1. BaMoO4 in I41/a, at 16 GPa: HSE lattice constant a 5.382 Å, lattice constant c 11.65 Å, density 5.850 g/cm³, mean distance to the nearest neighbour 1.883 Å, mean distance from the Ba site to its 8 nearest neighbours 2.582 Å [experiment: BaMoO4 (scheelite, I41/a) at ambient pressure: a = 5.56, c = 12.76 Å, density = 4.975 g/cm³]
2. In$_{2}$Cu$_{3}$ in #164: r²SCAN lattice constant a 4.232 Å, lattice constant c 5.369 Å, density 8.379 g/cm³, mean distance to the nearest neighbour 2.564 Å, shortest distance from Cu to another atom 2.552 Å
3. Sr$_{4}$N$_{2}$HBr in #166: r²SCAN lattice constant a 3.879 Å, lattice constant c 40.93 Å, density 4.292 g/cm³, mean distance to the nearest neighbour 2.723 Å
4. Ba$_{3}$Ge$_{4}$ in #71, P = 6 GPa: r²SCAN lattice constant a 4.111 Å, lattice constant b 4.866 Å, lattice constant c 18.94 Å, density 6.157 g/cm³, mean distance to the nearest neighbour 2.849 Å, shortest distance from Ge to its first shell of neighbours 2.477 Å